Calculated properties

## a-Si3N4 surface bearing 4.3 NH2 groups and 4.3 NH groups per nm², reaction N-H* + MoO2(acac)2 → N-MoO2(acac)* + Hacac (MoO2(acac)2 = bis(acetylacetonato)dioxomolybdenum), surface cell area 2.33 nm²
r²SCAN+rVV10 results
remark: this method missed its lab check on barriers; a lower path may exist; its edge-sharing tetrahedra may be unusually reactive; one patch of a glass that a learned potential made; the slab has a lower form
Ea from the adsorbed state: 0.72 eV
ETS − E(separated reactants): -0.49 eV

## methylated amorphous SiO2 (a model of SiOCH), with 2.8 Si-CH3 and 1.4 OH per nm², reaction O-H* + TiBr4 → O-TiBr3* + HBr, 1.45 nm² cell
HSE06-D3(BJ)//r²SCAN+rVV10 results
remark: r2SCAN+rVV10 missed its lab check on barriers; one patch of a glass that a learned potential made; the slab may have a lower form
Ea from the adsorbed state: 0.56 eV
ETS − E(separated reactants): -0.20 eV

## H-Si(111) surface with each top Si atom singly terminated, etch step (*Si)GeHCl2 + HCl(g) → *SiH + GeHCl3(g) (HCl breaking the last Ge-Si back bond), cell area 1.15 nm²
HSE06-D3(BJ)//r²SCAN+rVV10 with a ωB97M-V cluster correction results
remark: r2SCAN+rVV10 missed its lab check on barriers
energy barrier from the adsorbed reactants to the transition state: 2.26 eV
relative TS energy (separated reactants = 0): 2.02 eV
activation energy of the reverse reaction starting from the adsorbed products: 2.30 eV

## Si(001)-(2×1)-H surface, reaction GaCl3(g) + H* → GaCl2* + HCl(g) (exchange with a surface group; the two bonds swap partners) at a surface Ge atom next to Ge, 2.36 nm² supercell
r²SCAN+rVV10 results
remark: not checked against measurements
activation barrier from the adsorbed state: 1.09 eV
saddle-point energy relative to the separated reactants: 0.37 eV
reverse reaction barrier relative to the adsorbed product state: 0.72 eV
overall energy barrier including desorption (largest rise from any state to a later one): 1.09 eV

## non-crystalline Al2O3 with 7.2 surface OH groups per square nanometer, reaction O-H* + Mo(PhEt)2 → O-Mo(PhEt)(PhEt·H)* (Mo(PhEt)2 = bis(ethylbenzene)molybdenum) at a full inhibitor layer of aniline (bound by aniline + OH* → C6H6N* + H2O; 4.5 per nm²), surface cell area 1.11 nm²
HSE06-D3(BJ)//r²SCAN+rVV10 results
remark: not checked against measurements; a structure isn't fully relaxed; a surface atom is drawn up, over an unknown barrier; crowded by its periodic images; from a constrained structure, not a true saddle; one patch of a glass that a learned potential made; the slab has a lower form
Ea from the adsorbed state: 9.86 eV

## clean tungsten (110) surface, reaction Hf(NEtMe)4 → C12H31HfN4* + H* (by C-H scission; Hf(NEtMe)4 = tetrakis(ethylmethylamido)hafnium) at a full inhibitor layer of butanethiol (bound by BuSH → C4H9* + S* + ½ H2; 2.7 per nm²), surface cell area 1.48 nm²
optB88-vdW//r²SCAN+rVV10 results
remark: not checked against measurements; its electronic state is in doubt; the inhibitors move aside, over an unknown barrier
Ea from the adsorbed state: 1.06 eV

## H-covered Ru(0001) (1 ML, fcc sites), reaction BuSH → SBu* + H* (by S-H scission; BuSH = butanethiol), surface cell area 1.01 nm²
RPBE//r²SCAN+rVV10 results
remark: r2SCAN+rVV10 missed its lab check on barriers
Ea from the adsorbed state: 1.15 eV
ETS − E(separated reactants): 1.56 eV

## am-HfO2 with 6.7 F per nm² of surface, ligand transfer F* + Hacac → acac* + HF, which hands acac to a top Hf atom (originally bonded to 5 F and 1 O), 1.19 nm² supercell
HSE06-D3(BJ)//r²SCAN+rVV10 results
remark: r2SCAN+rVV10 missed its lab check on barriers; a higher saddle may lie on the way; one patch of a glass that a learned potential made; the barrier may be largely the molecule's release from another site; the saddle may be that of another motion; the surface is metastable, as it has a lower form
intrinsic activation energy (relative to the adsorbed reactant): 1.26 eV
transition-state energy vs. reactants at infinite separation: -0.36 eV
energy barrier of the back reaction from an intermediate: 0.51 eV